β-SrCN2 (space group R-3m), (11-20) surface, 3.9 Å film by N12-SX => ionization energy 5.49 eV
Sc3Co2Ni7 (space group C2/m), neutral nickel-on-scandium antisite defect (16-fold site), cell size N_atoms = 36 by PBEsol => density of states within about 0.4 eV of the Fermi level 1.126 states/eV per atom, spin polarisation near the Fermi level -35.84 %, net spin moment of the cell 11.98 μB, largest spin moment on one atom 1.390 μB
(11-20) ordered Sn0.5Ge0.5Se0.5Te0.5 surface (space group R3m), film thickness 4.2 Å by HSEsol => computed band gap 1.38 eV
Sr3Ta2O7 (space group I4/mmm), bismuth substitutional on tantalum, site fraction 1/4 by MS-B86bl => density of states within about 0.4 eV of the Fermi level 0.275 states/eV per atom
Fe3Al2Si3 (space group P-1), ruthenium substitutional on aluminum (15-fold site), site fraction 1/8 by optB86b-vdW => computed gap between filled and empty levels 0.000 eV
ordered Ga0.75Al0.25P0.5Sb0.5 (space group Pm) by HSE06 => computed widest gap near the Fermi level 0.578 eV, computed gap between filled and empty levels 0.578 eV
ScBiO3 (space group P21/c) by TM => computed smallest direct gap 2.934 eV
ZrCoSi (space group P4/nmm), arsenic substitutional on silicon, site fraction 1/8 by PBEsol => substitution energy -0.19 eV
ordered Si0.5Sn0.5 (space group I-4m2), magnesium substitutional on tin (next to 4 Sn), site fraction 1/25 by r²SCAN+D3(BJ)-ATM => density of states within about 0.4 eV of the Fermi level 0.128 states/eV per atom
V3S5 (space group P1) by r2SCAN (remark: doubtful) => largest spin moment on one atom 2.019 μB
La5Ag2In (space group I4/mcm) by LDA => density of states within about 0.4 eV of the Fermi level 1.357 states/eV per atom
CuInTe2 (space group I-42d), Hf substituting for In, 1 in 8 by N12 (remark: doubtful: the moment doesn't fit the electron count, so bands are partly filled on this k-mesh) => net spin moment of the cell 0.756 μB, largest spin moment on one atom 0.255 μB
(100) Fe4Co3Pd surface (space group I4/mmm), film thickness 7.7 Å by PET-OMat-S (machine-learned potential) => surface energy 2.10 J/m²
Ca3ZnN (space group Pm-3m), arsenic substitutional on nitrogen, site fraction 1/8 by r2SCAN => density of states within about 0.4 eV of the Fermi level 0.597 states/eV per atom
(110) MoNi2Cu surface (space group P4/mmm), film thickness 3.7 Å by PBEsol => surface energy 2.57 J/m²
La2Ni4AlP3 (space group P-4m2) by optB88-vdW => density of states within about 0.4 eV of the Fermi level 0.582 states/eV per atom